At the r²SCAN level, Ba3Ga2Sn4 in C2/m shows an interband part of Im ε(ω) at a photon energy of 0.5 eV of 15, an interband part of Im ε(ω) at a photon energy of 0.75 eV of 9.6, an interband part of Im ε(ω) at a photon energy of 1 eV of 8.8, an interband part of Im ε(ω) at a photon energy of 1.25 eV of 8.6, an interband part of Im ε(ω) at a photon energy of 1.5 eV of 13 and an interband part of Im ε(ω) at a photon energy of 2 eV of 16.

According to r²SCAN, Ru2Mg3La2 in C2/m has an interband part of Im ε(ω) at a photon energy of 0.5 eV of 60, an interband part of Im ε(ω) at a photon energy of 0.75 eV of 52, an interband part of Im ε(ω) at a photon energy of 1 eV of 40, an interband part of Im ε(ω) at a photon energy of 1.25 eV of 31, an interband part of Im ε(ω) at a photon energy of 1.5 eV of 28 and an interband part of Im ε(ω) at a photon energy of 2 eV of 23.

According to r²SCAN, La4NiIn12 in Im-3m has an interband part of Im ε(ω) at a photon energy of 0.5 eV of 99, an interband part of Im ε(ω) at a photon energy of 0.75 eV of 69, an interband part of Im ε(ω) at a photon energy of 1 eV of 52, an interband part of Im ε(ω) at a photon energy of 1.25 eV of 37, an interband part of Im ε(ω) at a photon energy of 1.5 eV of 38 and an interband part of Im ε(ω) at a photon energy of 2 eV of 25.

According to r²SCAN, Hf2C in Pnma has an interband part of Im ε(ω) at a photon energy of 0.5 eV of 39, an interband part of Im ε(ω) at a photon energy of 0.75 eV of 39, an interband part of Im ε(ω) at a photon energy of 1 eV of 24, an interband part of Im ε(ω) at a photon energy of 1.25 eV of 19, an interband part of Im ε(ω) at a photon energy of 1.5 eV of 16 and an interband part of Im ε(ω) at a photon energy of 2 eV of 11.

At the r²SCAN level, CdNaCs2F6 in Fm-3m shows an interband part of Im ε(ω) at a photon energy of 0.5 eV of 0.27, an interband part of Im ε(ω) at a photon energy of 0.75 eV of 0.78, an interband part of Im ε(ω) at a photon energy of 1 eV of 2.6, an interband part of Im ε(ω) at a photon energy of 1.25 eV of 1.7, an interband part of Im ε(ω) at a photon energy of 1.5 eV of 0.15 and an interband part of Im ε(ω) at a photon energy of 2 eV of 5.6.

At the r²SCAN level, Al2Zn2Au3 in C2/m shows an interband part of Im ε(ω) at a photon energy of 3 eV of 12 and an interband part of Im ε(ω) at a photon energy of 5 eV of 4.3.

According to r²SCAN, Ga2Rh3Sc in Cmmm has an interband part of Im ε(ω) at a photon energy of 0.5 eV of 24, an interband part of Im ε(ω) at a photon energy of 0.75 eV of 33, an interband part of Im ε(ω) at a photon energy of 1 eV of 28, an interband part of Im ε(ω) at a photon energy of 1.25 eV of 22, an interband part of Im ε(ω) at a photon energy of 1.5 eV of 22 and an interband part of Im ε(ω) at a photon energy of 2 eV of 17.

At the r2SCAN+rVV10 level, Ge5Te6 in C2/m shows an interband part of Im ε(ω) at a photon energy of 0.5 eV of 72, an interband part of Im ε(ω) at a photon energy of 0.75 eV of 21, an interband part of Im ε(ω) at a photon energy of 1 eV of 17, an interband part of Im ε(ω) at a photon energy of 1.25 eV of 53, an interband part of Im ε(ω) at a photon energy of 1.5 eV of 47 and an interband part of Im ε(ω) at a photon energy of 2 eV of 35.

At the r²SCAN level, GaPtTh in P-62m shows an interband part of Im ε(ω) at a photon energy of 0.5 eV of 21, an interband part of Im ε(ω) at a photon energy of 0.75 eV of 32, an interband part of Im ε(ω) at a photon energy of 1 eV of 29, an interband part of Im ε(ω) at a photon energy of 1.25 eV of 33, an interband part of Im ε(ω) at a photon energy of 1.5 eV of 35 and an interband part of Im ε(ω) at a photon energy of 2 eV of 25.

At the r²SCAN level, RuZr3O in Cmcm shows an interband part of Im ε(ω) at a photon energy of 3 eV of 14 and an interband part of Im ε(ω) at a photon energy of 5 eV of 11.

At the r²SCAN level, ZnPd2Sc in Fm-3m shows an interband part of Im ε(ω) at a photon energy of 3 eV of 9.8 and an interband part of Im ε(ω) at a photon energy of 5 eV of 10.

At the r²SCAN level, Cu5Zn6 in Immm shows an interband part of Im ε(ω) at a photon energy of 3 eV of 10 and an interband part of Im ε(ω) at a photon energy of 5 eV of 5.2.